Simulation summary

Compound	Space group	Functional	Energy relative to the R-3m order [meV/atom]
CaGeTe2	P4/mmm	RPA@r2SCAN	-28.20